First-principles data

CeOsGe3 (space group I4mm) was studied in DFT-r2SCAN, where its mean Bader charge on cerium atoms equals 1.57 e, its mean Bader charge on osmium atoms equals -1.04 e and its mean Bader charge on germanium atoms equals -0.18 e. Within DFT-r2SCAN, ScPd14Te (space group P4/mmm) is found to have a ρλ product along the least favorable axis of 16.7 ×10⁻¹⁶ Ω m². Within DFT-r2SCAN, LaFe2Ni3 (space group P6/mmm) is found to have an ε2^inter(0.5 eV) of 52, an ε2^inter(0.75 eV) of 70, an ε2^inter(1 eV) of 48, an ε2^inter(1.25 eV) of 33, an ε2^inter(1.5 eV) of 25 and an ε2^inter(2 eV) of 24. B4PoO8 (space group C2/c) was studied in r²SCAN shifted to the HSE06 gap, where its refractive index n along [010] at λ = 589 nm equals 1.94, its RI at 589 nm (vibration direction 30° from a) equals 1.98 and its 589 nm refractive index for polarization 55° off the c-axis equals 2.03. KTl2Cl4 (space group C2/m) was studied in r²SCAN+rVV10, where its ΔE_hull equals 67 meV per atom, its cohesive energy per atom equals 2.97 eV atom⁻¹, its ρ equals 4.38 g/cc and its formation enthalpy with spin-orbit coupling equals -1.368 eV atom⁻¹. C12H16AuNS (space group P-1) was studied in r²SCAN+rVV10, where its dE_g/dP equals -80.7 meV/GPa, its theoretical bandgap volume deformation potential αV equals 0.86 eV, its theoretical rate of change of the minimum vertical gap with the natural logarithm of volume equals 0.74 eV and its bulk modulus of elasticity equals 10.7 GPa. BaCaZnP2 (space group Cmc21) was studied in DFT-HSE06, where its theoretical smallest direct gap equals 1.33 eV and its theoretical band-gap energy (incl. SOC) equals 1.18 eV. Within DFT-r2SCAN, MgIn2Ga6 (space group P6/mmm) is found to have a mean Bader charge on magnesium atoms of 1.49 e, a mean Bader charge on indium atoms of 0.12 e and a mean Bader charge on gallium atoms of -0.28 e.